DFT results

Fm-3m Xe(100) on P63mc CdSe(10-10), fit 3 by r2SCAN+rVV10 → separation work 0.159 J/m2, shortest interatomic distance across the interface 3.63 Å, interfacial dipole shift -0.263 eV
CrO2(101) on top of Cu(111) by r2SCAN+rVV10 → separation work 1.94 J/m2, shortest interatomic distance across the interface 1.95 Å, contact potential difference Φ(CrO2) − Φ(Cu) 0.971 eV
Pt(100) on top of AlInAs2(001) [zincblende (100)] by r2SCAN+rVV10 (remark: this method failed a lab check: work of separation) → separation work 2.42 J/m2
P63/mmc Co(0001) on P-3m1 MgCl2(0001) by r2SCAN+rVV10 with HSE06 band edges (remark: this method failed a lab check: a barrier's change between two metals on one substrate) → electron injection barrier 2.40 eV, hole injection barrier 4.60 eV
NiAl(110) on top of BaSnO3(110) by r2SCAN+rVV10 (remark: this method failed a lab check: work of separation) → separation work 2.00 J/m2
ThNi2(10-11)/AlGaN2(010) [wurtzite (10-10)] Schottky contact by r2SCAN+rVV10 with HSE06 band edges (remark: this method failed a lab check: a barrier's change between two metals on one substrate) → electron injection barrier 1.95 eV, hole injection barrier 2.44 eV
a-HfSiO4/NbPt interface by DFT (r2SCAN) (remark: a learned potential made the glass; this method failed a lab check: effective work function on HfO₂) → EWF 4.25 eV
Nb6CN2 in P312, #149 by r2SCAN+rVV10 → density ρ 8.14 g/cm^3, energy relative to competing phases -19 meV/atom, cohesive energy 7.39 eV per atom, DOS at EF 0.31 per eV per atom
ScNiAl in Cmcm by DFT (r2SCAN) → net magnetization 0.00 Bohr magnetons per atom
TiAl3(112) on top of ZnSiN2(010) by r2SCAN+rVV10 → shortest interatomic distance across the interface 1.96 Å, interfacial dipole shift -0.0700 eV
NaF(100) on top of Hf2N2S(0001) by r2SCAN+rVV10 → separation work 0.662 J/m2, shortest interatomic distance across the interface 2.21 Å, interfacial dipole shift -2.45 eV
Pt(111) on top of MoP2(010), lattice match 2 by r2SCAN+rVV10 → separation work 2.92 J/m2, shortest interatomic distance across the interface 2.22 Å, contact potential difference Φ(Pt) − Φ(MoP2) 0.956 eV